Calculated properties

With harmonic transition-state theory on r²SCAN+rVV10//rev-vdW-DF2, we obtain for bond scission in adsorbed SiFCH3 yielding SiCH3* + F* on the Si/Ti-terminated (131) plane of the C54 polymorph of TiSi2 (Miller indices for a < b < c) (remark: the same calculation in rev-vdW-DF2 missed its lab check on barriers; no saddle, as the path falls straight to the products; a reactant or product has no intact minimum) a log₁₀(k_−1/s⁻¹), reverse step, per site with θ = 1 for each reacting adsorbate, T = 300 °C of 8.0.
Calculations on SiH2I2* dissociation into SiHI2* and H* on Si-terminated Mo3Si(110) with 7.4 preadsorbed Br atoms per nm² (1.35 nm² cell) with harmonic transition-state theory on optB88-vdW//rev-vdW-DF2 (remark: the same calculation in rev-vdW-DF2 missed its lab check on clean surfaces' barriers; the layer rearranges into a higher form than its reference, and a lower one may exist; an adsorbed state may be short-lived; only an estimate, as no saddle converged) yield a log₁₀(k_−1/s⁻¹), reverse step, per site with θ = 1 for each reacting adsorbate, T = 300 °C of 11.0.
Calculations on dissociation of adsorbed HF into F* and H* on Rh(111) at a F precoverage of 11.9 nm⁻² (1.01 nm² cell) with harmonic transition-state theory on r²SCAN+rVV10//rev-vdW-DF2 (remark: the same calculation in rev-vdW-DF2 missed its lab check on clean surfaces' barriers; the barrier may be too high, as the path starts above the reactants' lowest state; a lower path, on which other bonds change too, may exist; only an estimate, as no saddle converged; the slab's lower magnetic state isn't used) yield a log₁₀(k_−1/s⁻¹), reverse step, per site with θ = 1 for each reacting adsorbate, T = 300 °C of 11.1 and a log10 γ (reaction probability per gas-phase collision with the surface, no blocking by the layer, 300 °C) of -16.3.
Calculations on SiH3Cl* → SiH2Cl* + H* on Ni/Si-terminated NiSi(111) with 1.9 EtCp/nm² preadsorbed (1.54 nm² cell) with harmonic transition-state theory on rev-vdW-DF2 (remark: this method missed its lab check on clean surfaces' barriers; no saddle, as the path falls straight to the products) yield a log₁₀(k_−1/s⁻¹), reverse step, per site with θ = 1 for each reacting adsorbate, T = 300 °C of 1.5 and a log10 γ (reaction probability per gas-phase collision with the surface, no blocking by the layer, 300 °C) of -0.5.